Calculated properties

With PBE+D3(BJ), we obtain for trigonal ordered Hf0.75Zr0.25S0.75Se1.25 (P3m1) (+3.6% biaxial strain in the (0001) plane) an effective mass of electrons of 0.59 m0.

With PW91, we obtain for monoclinic Ge5Si9 (Cm) (+1.2% shear strain between [001] and [010]) an effective mass of electrons of 0.26 m0.

Calculations on tetragonal LuAgS2 (I41/amd) (+1.6% biaxial strain in the (100) plane, other dimensions held) with DFT-PBEsol yield an effective mass of electrons of 0.25 m0.

With GFN1-xTB (tight binding), we obtain for a sheet of Zr2S3Se (+0.8% biaxial strain in its plane) (remark: doubtful) an effective mass of electrons of 5.57 m0.

With DFT-PBEsol, we obtain for γ-Si3N4 (Fd-3m) an effective mass of electrons of 0.38 m0. As measured, Si3N4 (amorphous) has an electron mass of 0.5 m_e (film, approximate value).

Calculations on tetragonal YNbO4 (I-4m2) (-1% uniaxial strain along [110]) with DFT-PBEsol (remark: doubtful) yield an effective mass of electrons of 0.46 m0.

With DFT-PBE, we obtain for YScGa4N6 (Cm) (-1.2% biaxial strain in the (001) plane) an effective mass of electrons of 0.42 m0.

Calculations on tetragonal Ba3ZrHf2O9 (P4/mmm) (+1% biaxial strain in the (001) plane) with DFT-r2SCAN yield an effective mass of electrons of 0.55 m0.

With vdW-DF-C09, we obtain for monoclinic Li6NbAsO8 (P2) (+2% uniaxial strain along [010]) an effective mass of electrons of 1.32 m0.

Calculations on orthorhombic ordered In0.5Al0.5P0.25Sb0.75 (Pmm2) with DFT-PBE (remark: doubtful: the gap is so narrow that the bands may be inverted) yield an effective mass of electrons of 0.03 m0.

Calculations on trigonal MgCd5Se3Te3 (P3m1) (+1% uniaxial strain along [0001]) with DFT-PBEsol (remark: doubtful: the gap is so narrow that the bands may be inverted) yield an effective mass of electrons of 0.06 m0.

With DFT-r2SCAN, we obtain for monoclinic SnMgSiGeN4 (Cm) (+2% biaxial strain in the (001) plane, other dimensions held) an effective mass of electrons of 0.62 m0.

Calculations on rhombohedral PbCdSSe (R3m) (at 1 GPa) with revPBE+D3(BJ) yield an effective mass of electrons of 0.22 m0.

With DFT (LDA), we obtain for hexagonal ordered W0.5Mo0.5Te2 (P-6m2) (+3% biaxial strain in the (0001) plane, other dimensions held) an effective mass of electrons of 0.74 m0.

With revTPSS, we obtain for tetragonal Sr2BiNbO6 (I4/m) an effective mass of electrons of 0.60 m0.

With DFT-PBE, we obtain for tetragonal BaO2 an effective mass of electrons of 0.59 m0.

Calculations on orthorhombic InBN2 (Amm2) with r²SCAN+rVV10 yield an effective mass of electrons of 0.25 m0.

Calculations on tetragonal HgBe4Te5 (I-4) with DFT-PBEsol yield an effective mass of electrons of 0.44 m0.

With DFT-PBEsol, we obtain for rhombohedral BaPbS2 (R-3m) an effective mass of electrons of 0.27 m0.

Calculations on trigonal ScYAl2O6 (P-3m1) (-2% biaxial strain in the (0001) plane) with DFT-PBE yield an effective mass of electrons of 0.43 m0.

Calculations on tetragonal MgSn3O4 (P4mm) with vdW-DF-cx yield an effective mass of electrons of 0.49 m0.

Calculations on trigonal ordered Ga0.5Al0.5As (P3m1) (on the lattice of GaAlP2) with r²SCAN+D3(BJ) yield an effective mass of electrons of 0.31 m0.

With revPBE, we obtain for rhombohedral NiO (R-3m) (+2.4% uniaxial strain along [0001], other dimensions held) (remark: doubtful: the k-points may have missed a band edge, or a crossing of bands) an effective mass of electrons of 0.99 m0.

With DFT (LDA), we obtain for monoclinic GeSi2O6 (C2) (+1.2% uniaxial strain along [001]) an effective mass of electrons of 0.52 m0.